DFT results

formula, case, theory, remark, result
H-terminated Ge(111) (one H per surface Ge atom), "etch step (*Ge)SiF3 → *GeF + SiF2(g) (SiF2 leaving), simulation cell of 1.25 nm²", RPBE//r2SCAN+rVV10, r2SCAN+rVV10 missed its lab check on barriers; the saddle may be that of another motion, "E_act 2.35 eV; reverse activation energy relative to the adsorbed products -0.01 eV; overall barrier height (greatest energy of any state above any preceding one, desorption steps included) 2.36 eV"
"hydrogenated amorphous silicon, with 10% H (modelled as H12Si108)", "reaction Si-H + H2S → Si-SH + H2 of one molecule with one Si-H bond, at the bond with the lowest transition state found", r2SCAN+rVV10, "barely checked against measurements; a learned potential made the glass; probably about 0.2 eV too low, to judge by coupled cluster on molecules; a higher saddle may lie on the way; the gap nearly closes, so one determinant may be unreliable; includes the molecule's move from another atom, where it may react more easily", ΔE‡ relative to the molecule's lowest minimum beside the bond 1.13 eV